Calculated properties

We ran r²SCAN on Be (P6$_{3}$/mmc) (shear plane (0001), shear direction [1$\bar{1}$00], remaining stresses zero) and found that its strain normal to the plane (at 1.4% shear strain) is 0.0 %, its strain normal to the plane (at 3.5% shear strain) is 0.1 %, its strain normal to the plane (at 7% shear strain) is 0.4 %, its strain normal to the plane (at 10.5% shear strain) is 0.9 %, its strain normal to the plane (at 12.2% shear strain) is 1.2 % and its strain normal to the plane (at 14% shear strain) is 1.4 %.